gas-phase dissociative ionization e⁻ + ZnEtF → ZnEt⁺ + F + 2 e⁻ by B2GP-PLYP-D3(BJ)//ωB97X-D3(BJ) (remark: not checked against measurements) -> thermodynamic threshold (T = 0 K) 12.38 eV
gas-phase dissociative ionization e⁻ + HfCl3(OSiMe3) → HfCl2(OSiMe3)⁺ (rearranged) + Cl + 2 e⁻ by B2GP-PLYP-D3(BJ)//ωB97X-D3(BJ) (remark: not checked against measurements) -> thermodynamic threshold (T = 0 K) 11.78 eV
gas-phase abstraction Cu(iPr-amd) + H → Cu(CH3CH(CH3)NC(CH3)NC(CH3)CH3) + H2, iPr-amd: N,N'-diisopropylacetamidinate by ωB97M-V//ωB97X-D3(BJ) (remark: this method missed its lab check on activation energies) -> ΔH‡ (298 K, doublet path, vs. separated reactants) -73.1 kJ/mol
TiCl4 adsorbed on hydroxylated α-Al2O3(1-102), with 4.1 terminal OH and 4.1 bridging OH per nm², coverage 0.82 per nm², intact by rev-vdW-DF2//r²SCAN+rVV10 (remark: not checked against measurements; a bond of the surface opens) -> E_slab+ads − E_slab − E_ads,free -2.12 eV
formation of adsorbed cyclopentadiene and H* from cyclo[CH2CH2CHCHCH]* on Mo(111) by r²SCAN+rVV10//rev-vdW-DF2 (remark: the same calculation in rev-vdW-DF2 missed its lab check) -> forward activation barrier from the adsorbed reactant 0.21 eV
β-Si3N4(0001) with 6.0 OH and 6.0 NH per nm², in which Cl has replaced 0.7 OH per nm², reaction OH(surface) + 1/2 Cl2(g) → Cl(surface) + 1/2 O2(g) + 1/2 H2(g), 1.50 nm² surface cell by r²SCAN+rVV10 (remark: not checked against measurements; the starting surface has a lower form) -> mean ΔE_rxn from zero up to this coverage 1.84 eV
Na_i in amorphous Cu50Ta50, inserted into the largest voids, then relaxed, average over sites by r²SCAN (remark: this method missed its lab check; a learned potential made the glass; some hops end in hardly any well; single hops understate the barrier to diffusion) -> lowest barrier for a single hop 1.18 eV
gaseous AuMe(PH3), name: methyl(phosphine)gold by binary-encounter-Bethe (BEB) theory on Hartree-Fock orbitals with an ωB97M-V threshold (remark: not checked against measurements; Hartree-Fock's electronic state may differ from DFT's) -> total cross section for ionization by electron impact at 10 eV 0.273 Å², total cross section for ionization by electron impact at 12 eV 0.799 Å², total cross section for ionization by electron impact at 15 eV 2.34 Å², total cross section for ionization by electron impact at 20 eV 5.47 Å², total cross section for ionization by electron impact at 30 eV 9.74 Å², total cross section for ionization by electron impact at 50 eV 13.1 Å²